First-principles data

| Formula | Functional | Remark | ΔZPE_ads [eV] | q_Bader(ads) [e] | Adsorption-induced work function change at a coverage of one adsorbate per 1.57 nm² [eV] | Highest harmonic vibrational frequency of the adsorbate [cm⁻¹] |
|---|---|---|---|---|---|---|
| SiH3OC(CH3)(CHC(CH3)(O)) adsorbed at the IrSi(011) facet terminated by silicon atoms (cell edges ordered b < a < c) | rev-vdW-DF2 | a lower, chelated state may have been missed | -0.02 | -0.86 | -0.61 | 3081 |